First-principles data

am-SiO2 with a surface OH concentration of 4.1 per nm², N atom (in a molecule with no bond to the surface; bonded to C and N; accepting an H bond from O) of intact adsorbed 1,2,4-triazole, adsorbate coverage of 0.69 per nm² by r2SCAN ΔSCF on r2SCAN+rVV10 geometries (remark: not checked against measurements; one small patch, and a learned potential made the glass; the surface is metastable, as it has a lower form) => core-level N 1s binding-energy shift (relative to N bonded to C and N in gaseous triazole) 0.20 eV, initial-state part of the N 1s shift (relative to N bonded to C and N in gaseous triazole) 1.07 eV, final-state (screening) part of the N 1s shift (relative to N bonded to C and N in gaseous triazole) -0.87 eV
β-Si3N4 (P63/m), O on N's site next to Si on N's site, charge -2, on the N site with 3 Si at 1.73 to 1.74 Å, atom: N with 3 Si at 1.68 to 1.90 Å, 2.4 Å from the defect by r2SCAN ΔSCF (remark: such values missed their lab check) => N 1s core-level shift relative to the same site in the perfect crystal -1.75 eV, N 1s XPS chemical shift vs. the mean of all nitrogen sites in the defect-free crystal -1.65 eV, initial-state contribution to the N 1s core-level shift relative to the same site in the perfect crystal -1.65 eV, final-state term of the N 1s CLS (referenced to the equivalent site in the defect-free bulk) -0.10 eV